{"compound": "BN", "space_group": "F-43m", "system": "C–C defect pair (CN–CN), charge -1, spin 1/2, about C2v symmetry, nucleus: B with 2 N at 1.55 Å and 2 C at 1.62 Å, 1.62 Å from the atom with the most spin", "method": "HSE", "nuclear quadrupole coupling constant of ¹¹B [MHz]": -0.70, "asymmetry parameter η": 0.14, "spin-up minus spin-down electron count in the atom's Voronoi cell [electrons]": 0.129, "s-orbital spin population in the atom's PAW sphere [electrons]": 0.001, "p-projected spin magnetization within the atom's PAW sphere [electrons]": 0.111}